| compound | symmetry | case | method | theoretical band gap [eV] |
|---|---|---|---|---|
| ZrTa₃Si₂C₆ | P3m1 | - | HSE06 | 0.00 |
| CaPbTe₂ | P4/mmm | - | B3PW91 | 1.88 |
| Ba₂PbS₃ | P-3m1 | P3m1 ordering, 17% unlike pairs | HSE06 | 1.97 |
| C₈H₁₀INO | P-1 | - | DD-r2SCANH | 4.53 |
| VRh | P4/mmm | +3.38% shear strain between [110] and [001] | LDA | 0.00 |
| Sr₂HfPtO₆ | Fm-3m | at p = 5 GPa | HSE06 | 3.87 |
| C8H12N4 | P-1 | - | DD-r2SCANH | 7.42 |
| Ca₂HfSe₄ | P2₁/m | - | r2SCAN | 2.23 |